| crystal | space group | system | method | result | expt. |
|---|---|---|---|---|---|
| BPt3 | P6/mmm, no. 191 | - | r²SCAN | total magnetic moment per atom 0.0 μB/atom | - |
| Pb3S4Sr | R-3m, no. 166 | - | optB86b-vdW | cell volume per atom 27 Å³ per atom | - |
| SeTe2Zn3 | Cc, no. 9 | N interstitial | r²SCAN+rVV10 | N–host binding energy for a single guest atom -3.24 eV; volume change on inserting one N atom 9.4 Å³; change in total magnetization of the cell upon insertion of one N atom 1 μ_B | - |
| (103) tetragonal Si2Y surface | - | - | r²SCAN | work function Φ 4.3 eV | Si2Y (phase not stated): work function 3.2 eV (thermionic emission) |
| Au2Ga2Sr | P4/nmm, no. 129 | - | r²SCAN | B_0 77 GPa | - |
| C3Hf4MoN2 | R-3m, no. 166 | - | r²SCAN | enthalpy of formation -1.3 eV/atom | - |
| Bi2Mg2Sr | P-3m1, no. 164 | - | r²SCAN+rVV10 | volumetric mass density 5.82 g/cc; signed distance to the hull of all other phases (positive above) -105 meV/atom; crystal binding energy relative to isolated atoms 2.89 eV/atom | - |
| FeLi24Nb7O32 | R3m, no. 160 | - | r²SCAN | volumetric mass density 3.94 g/cc; signed distance to the hull of all other phases (positive above) 6 meV/atom; crystal binding energy relative to isolated atoms 5.32 eV/atom | - |
| AlB2-type Si2Yb | - | - | r²SCAN | B_0 80 GPa | - |
| ordered Hf0.5Zr0.5O2 | P-4m2, no. 115 | Er at the Zr position | the study of a defect (r²SCAN, against HSE06's band edges) | defect formation energy E_f (E_F at midgap, most favorable chemical potentials) -0.37 eV | - |
| Ba4In6O13 | Iba2, no. 45 | - | HSE06 | calculated bandgap 1.8 eV | - |
| CSbTi3 | Cmcm, no. 63 | face: (0 1 0), rich: Sb | r²SCAN | minimum surface energy among (010) terminations at the Sb-rich end of the chemical potential range 0.47 J/m²; work function Φ of the lowest-energy (010) surface termination at the Sb-rich limit 4.80 eV | - |